DFT results

With rev-vdW-DF2, we obtain for solid Nd(ptac)3(bipy) (molecular solid, P-1, 2 f.u. per primitive cell) an average Nd–O bond length of 2.419 Å, an average Nd–N bond length of 2.632 Å, a min. intermol. O-H dist. of 2.41 Å, a min. intermol. C-H dist. of 2.69 Å, a closest approach of carbon atoms in different molecules of 3.35 Å and a min. intermol. Nd-C dist. of 4.09 Å.